| Crystal | Space group | System | Functional | Remark | Result |
|---|---|---|---|---|---|
| alpha-alumina | - | complex formed by Ge at the Al position and Ga at the Al position, charge 0, spin 1/2, about C3 symmetry, nucleus: O with 4 Al at 1.84 to 1.99 Å, 4.19 Å from the atom with the most spin, mean of 3 alike | r²SCAN on HSE06 geometries | this charge is never the stable one | nuclear quadrupole coupling constant of ¹⁷O 2.09 MHz; spin density integrated over the atom's Voronoi cell 0.005 electrons |
| hafnon (hafnium silicate) | - | complex formed by P at the Si position and N at the O position, charge -1, spin 1/2, about C1 symmetry, nucleus: O with 1 Si at 1.61 Å and 2 Hf at 2.18 to 2.19 Å, 2.19 Å from the atom with the most spin, the higher in isotropic coupling's size of 2 such | r²SCAN on HSE06 geometries | this charge is never the stable one; the sign means little, as η is near 1 | nuclear quadrupole coupling constant of ¹⁷O -2.54 MHz |
| quartz (silica) | P3₂21 | complex formed by S at the O position and Al at the Si position, charge 0, spin 1/2, about C1 symmetry, nucleus: O with 1 Si at 1.59 Å and 1 Al at 1.69 Å, 3.01 Å from the atom with the most spin | r²SCAN on HSE06 geometries | - | nuclear quadrupole coupling constant of ¹⁷O -3.59 MHz; spin density integrated over the atom's Voronoi cell 0.022 electrons |
| baddeleyite-type hafnium oxide | - | complex formed by Sn at the Hf position and In at the Hf position, charge 0, spin 1/2, about C1 symmetry, nucleus: O with 2 Hf at 2.14 to 2.22 Å and 1 In at 2.22 Å, with the most spin | r²SCAN on HSE06 geometries | a lower, rearranged state exists | nuclear quadrupole coupling constant of ¹⁷O -11.4 MHz; spin density integrated over the atom's Voronoi cell 0.695 electrons |